Computed values

1. trigonal VBaTeO6 (No. 163): DFT-r2SCAN flatness of the crystal's equilibrium form 1
2. Sn3GeO8 (Immm): DFT-HSE06 (remark: or more) minimum vertical separation between the two lowest conduction bands near the CBM (HSE06) 3 eV
3. monoclinic Ag3KTe2 (No. 12): the study of doping limits (r2SCAN+rVV10, against HSE06's band edges) CBM energy minus n-type Fermi-level pinning energy 0.22 eV, p-type pinning level E_pin − E_VBM -0.30 eV
4. NdIr2 (Fd-3m), (111) surface: DFT-r2SCAN γ_surf 1.94 J/m^2